First-principles data

Calculations on N on O's site in amorphous Ga-Zn oxide (Ga:Zn = 1:5) (at an O site originally bonded to Ga at 1.84 Å, Zn at 1.96 Å, Zn at 2.06 Å, Zn at 2.15 Å) with HSE06 (relaxed in HSE06) (remark: a learned potential made the glass; not checked against measurements, and a related check on crystals missed; one site in one model) yield a transition level below conduction band (+1/0) of 1.47 eV, a transition level below conduction band (0/-1) of 1.50 eV, a transition level above valence band (+1/-1) of 1.08 eV, a transition level above valence band (+1/0) of 1.09 eV and a transition level above valence band (0/-1) of 1.07 eV.
With HSE06 (relaxed in HSE06), we obtain for Cl on O's site in amorphous InGaZnO4 (cooled at 270 K/ps) (at an O site originally bonded to Zn at 1.89 Å, Zn at 1.95 Å, Zn at 2.10 Å, In at 2.17 Å) (remark: a learned potential made the glass; not checked against measurements; one site in one model; includes a lasting rearrangement of the glass) a transition level below conduction band (+1/-1) of -0.31 eV.
Calculations on O interstitial in 2:3:1 (In:Ga:Zn) amorphous In-Ga-Zn oxide (at a site where it rests at charge 0 as a peroxide ion, with O bonded to Ga at 1.93 Å, In at 2.18 Å, In at 2.41 Å, and O bonded to Ga at 2.04 Å, Ga at 2.25 Å) with HSE06 (relaxed in HSE06) (remark: a learned potential made the glass; not checked against measurements, and a related check on crystals missed; one site in one model) yield a transition level below conduction band (0/-1) of 0.96 eV, a transition level below conduction band (-1/-2) of 1.52 eV, a transition level above valence band (0/-2) of 1.60 eV, a transition level above valence band (0/-1) of 1.88 eV and a transition level above valence band (-1/-2) of 1.33 eV.
With DD-PBE0, we obtain for hydrogen interstitial defect in a-In-Zn-O, In/Zn = 1/1 (162-atom supercell, sample 1) (remark: a learned potential made the glass; not checked against measurements) a transition level below conduction band (+1/-1, between each charge's most stable site, counting only the hydride at -1) of -0.77 eV and a transition level below conduction band (+1/-1, between each charge's most stable site) of -0.10 eV.
Calculations on In-for-B substitution in a suspended h-BN monolayer with dielectric-dependent range-separated hybrid r2SCAN (remark: the conduction band edge is a weakly bound state; such values missed their lab check) yield a transition level below conduction band (0/-1) of 3.49 eV.
With HISS, we obtain for O-vacancy defect in an a-In-Ga-O film composition of In:Ga = 1:1 (atomic) (180-atom supercell, sample 8) (remark: a learned potential made the glass; not checked against measurements; corrected for the glass's own relaxation) a transition level below conduction band (+2/0, between each charge's most stable site) of -0.02 eV.
With hybrid DFT (HSE06), we obtain for the O$_{2}$ interstitial in amorphous In-Zn oxide with a cation ratio of In:Zn = 1:2 (at a site beside a void where it rests at charge 0 as a triplet O2 molecule, with O bonded to Zn at 2.17 Å, Zn at 2.43 Å, and O bonded to no metal) (remark: a learned potential made the glass; not checked against measurements, and a related check on crystals missed; one site in one model) a transition level below conduction band (0/-2) of 0.52 eV, a transition level below conduction band (0/-1) of 0.96 eV and a transition level below conduction band (-1/-2) of 0.08 eV.
Calculations on hydrogen interstitial defect in a-In-Zn-O, In/Zn = 2/1 (averaged over samples) with DD-PBE0 (remark: a learned potential made the glass; not checked against measurements; some of its traps are shallow in r2SCAN, and may ionise in a larger cell) yield a transition level below conduction band (+1/-1, between each charge's most stable site) of -0.58 eV.
With DFT (r2SCAN), we obtain for a single N-for-O substitution in an amorphous oxide with cation composition In:Ga:Zn = 3:1:2 (at an O position whose bonds to In were 2.10, 2.18, 2.21 and 2.27 Å long before the defect was created) (remark: a learned potential made the glass; not checked against measurements, and a related check on crystals missed; a single hole may be bound too weakly; one site in one model; includes a lasting rearrangement of the glass) a transition level below conduction band (+1/0) of 0.47 eV and a transition level above valence band (+1/0) of 0.70 eV.
Calculations on an O vacancy filled by one H in amorphous In-Ga-Zn oxide, In:Ga:Zn atomic ratio 1:4:1 (mean over 3 sites in a 2 Ga + 1 Zn environment) with hybrid DFT (HSE06) (remark: a learned potential made the glass; not checked against measurements; the RPA puts such levels lower in energy; some of its traps are shallow in r2SCAN, and may ionise in a larger cell) yield a transition level below conduction band (+1/-1) of -0.40 eV.
With HSE06 (relaxed in HSE06), we obtain for one N atom replacing one O atom in amorphous In-Ga oxide (In:Ga atomic ratio 3:1) (at an O position whose bonds to In were 2.15, 2.16, 2.17 and 2.21 Å long before the defect was created) (remark: a learned potential made the glass; not checked against measurements, and a related check on crystals missed; one site in one model) a transition level below conduction band (0/-1) of 1.25 eV and a transition level above valence band (0/-1) of 0.99 eV.
With DFT (r2SCAN), we obtain for a single N-for-O substitution in an amorphous oxide with cation composition In:Ga:Zn = 5:1:6 (O site with d(O–Ga) = 1.82 Å, d(O–Zn) = 1.85 Å, d(O–In) = 2.06 Å in the defect-free cell) (remark: a learned potential made the glass; not checked against measurements, and a related check on crystals missed; the RPA puts such levels lower in energy; one site in one model) a transition level below conduction band (+1/-1) of 0.27 eV.